Task: estimate the optB86b-vdW result for Si3GeO8 (C2).
Answer: computed largest Eg near the Fermi energy 4.444 eV and computed energy separation between the highest filled and lowest empty states 4.444 eV

Q: What does DFT-PBE give for Hf3ZrNi7Ge6 (R-3m)?
A: The enthalpy of formation is -0.58 eV atom⁻¹.

Q: What does DFT (LDA) give for the (100) surface of In2GaSb3 (I-4m2) (9.2 Å film)?
A: The computed direct gap Eg,dir is 0.400 eV.

Task: estimate the DFT-PBE result for the (0001) surface of hexagonal Na3Bi (P63/mmc) (4.8 Å film).
Answer: conduction band minimum below the vacuum level 2.56 eV

Task: estimate the DFT (LDA) result for germanium-site bismuth (next to 4 Si) in orthorhombic ordered Sn₀.₁₂₅Si₀.₃₇₅Ge₀.₅ (Amm2, orthorhombic) (biaxially strained by -2.4% in the (010) plane ({110} in cubic notation), 25% replaced by bismuth).
Answer: computed energy separation between the highest filled and lowest empty states 0.000 eV

Task: estimate the DFT (LDA) result for a free-standing 2D crystal of monoclinic Bi₂Sb₄Te₉ (C2/m, monoclinic) (thickness 1 layer) (remark: doubtful: it includes the strain energy of another functional's geometry).
Answer: enthalpy of formation -0.09 eV atom⁻¹

Q: What does BLYP give for a neutral Zr vacancy (6-fold site) in Zr3Hf3N8 (Imm2) (28-atom cell)?
A: The highest spin magnetic moment among all atomic sites is 0.325 Bohr magnetons.

Q: What does DFT-PBE give for a (112̄0)-oriented rhombohedral ordered Ga₀.₆Al₀.₄Sb surface (R3m, rhombohedral) (film thickness 8.8 Å)?
A: The average nearest-neighbor distance is 2.683 angstrom, the slab thickness d between the centres of the outermost atoms is 7.233 angstrom and the shortest interatomic distance is 2.669 angstrom.